Simulation summary

At the RPBE level, a single Pt adatom on Cu(110) with both in-plane lattice constants reduced by 1.5% (remark: not checked against measurements) shows a ΔE_hop, easy direction of 0.453 eV, a hopping barrier in the direction with the second-lowest diffusion barrier of 1.739 eV and an adatom–substrate atom exchange barrier of 0.230 eV.